Computed values

amorphous In-Ga-Zn oxide (In:Ga:Zn = 5:1:3), In atom (bonded to 5 O at 2.05 to 2.22 Å), defect-free, quenched sample 4; r2SCAN meta-GGA (remark: such values missed their lab check, which had only other elements; a learned potential made the glass); quadrupole coupling C_Q of ¹¹⁵In: 174 MHz; field-gradient asymmetry η: 0.88
bare (010) surface of NiSi (space group Pnma, b < a and b < c), Si atom (bonded to 4 Br) of intact adsorbed SiBr4, coverage 0.89 per nm²; RPBE ΔSCF on r²SCAN+rVV10 geometries (remark: not checked against measurements; the thin slab distorts; the surface is metastable, as it has a lower form; at best metastable, as a reacted form is lower); core-level Si 2p3/2 binding-energy shift (relative to Si bonded to 4 Br in gaseous SiBr4, after adding the adsorbate-free surface's work function): -2.30 eV